Crystal	Space group	Method	Result
CuBC4N4	P-43m	r2SCAN with spin-orbit coupling	band gap with spin-orbit coupling in r2SCAN 3.41 eV
Cu2In2S5Zn	Cm, monoclinic	DFT-r2SCAN	static dielectric constant 11.2